Zr(C5H5)2Cl2 (solid) (P-1 phase, molecular solid, 4 formula units in each primitive cell) was studied in rev-vdW-DF2, where its mean r(Zr–Cl) equals 2.457 Å, its mean r(Zr–C) equals 2.519 Å, its min. intermol. Cl-H dist. equals 2.63 Å, its shortest intermolecular C···C distance equals 3.21 Å and its shortest intermolecular H···H distance equals 2.14 Å.